| Crystal | System | Theory | Remark | Result |
|---|---|---|---|---|
| amorphous Al2O3 bearing 7.2 fluorine atoms per square nanometer | F atom (in a molecule with no bond to the surface; bonded to Cl; one of 2 alike) of intact adsorbed ClF3, θ = 0.90 nm⁻² | PBEsol ΔSCF on r²SCAN+rVV10 geometries | its lab check passed, but had no case like this; one small patch, and a learned potential made the glass; the surface is metastable, as it has a lower form; partly dissociated, with a bond stretched by over 18%; a bond of the surface opens; less sure, as electrons probably drifted into a level that the hole pulls down | F 1s core-electron binding energy (CEBE) from the adsorbate-free substrate's vacuum level on a scale anchored to one measured line 693.81 eV |
| gas-phase dissociative electron attachment e⁻ + SiEt4 → SiEt3⁻ + C2H5 | - | ωB97M-V//ωB97X-D3(BJ) | not checked against measurements | thermochemical threshold at 0 K 2.78 eV |
| amorphous multicomponent oxide with In, Ga and Zn cations in a mole ratio of 1:1:2 | Zn atom (bonded to 4 O at 1.91 to 2.31 Å), melt-quench model no. 5, without defects | LAK on r²SCAN geometries | such values missed their lab check; a learned potential made the glass | ⁶⁷Zn C_Q 37.2 MHz |
| reversible dissociation of C3H4N2(aq) to C3H3N2⁻(aq) and H⁺(aq) | ligand, in any protonation state: pyrazole | r²SCAN-D4/SMD//B3LYP-D4 with no outer waters and a literature proton hydration energy | the same calculation in ωB97M-V/SMD missed its lab check; the method's mean absolute error on like measurements is 3.4 log units | pKa value at 25 °C 20.2 |
| wurtzite gallium(III) nitride | W interstitial defect (W_i), lowest-energy configuration for each charge state | HSE | not checked against measurements | defect relaxation volume in charge state +2 at EF = E_VBM 23.0 Å3; relaxation volume (charge state +2, electron reservoir at the CBM) 35.2 Å3; dΔE_f/dε for (001) in-plane biaxial strain (positive in tension), q = +2, εF = 0 at the VBM -294 meV/%; rate of change of the formation energy with uniaxial-stress tensile strain along [100], q = +2, Fermi energy at the valence band edge, lowest value over orientations -131 meV/%; max. dE_f/dε over orientations (uniaxial stress ∥ [100], tensile ε > 0, q = +2, EF = E_VBM) -84 meV/% |
| 2H-tungsten diselenide | B-on-Se substitution (B_Se) | r²SCAN+rVV10 with HSE06 band edges | - | transition level ε(0/−) measured from the VBM 0.30 eV; transition level ε(0/−) measured down from the CBM 1.20 eV |
| Si27C18O45H54 model of organosilicate glass (SiCOH) with a methyl-to-silicon ratio of 2:3 | reaction Si-CH3 + HBr → Si-Br + CH4 of one molecule with one Si-CH3 bond, for one 1.83 Å Si–C bond selected for low transition-state energy, attacked Si coordinated by 3 O and 1 C, leaving C by 3 H and 1 Si, at 110°, 110° and 113° to the breaking bond | r²SCAN+rVV10 | this method missed its lab check on reaction energies; the glass is a bond-switching model | reaction energy (relative to the gas-phase molecule and pristine glass, by-product in the gas phase, negative if exothermic) -0.97 eV |
| gas-phase dissociative electron attachment e⁻ + SiHEt2 → SiEt2 + H⁻ | - | B2GP-PLYP-D3(BJ)//ωB97X-D3(BJ) | not checked against measurements | thermochemical threshold at 0 K 2.29 eV |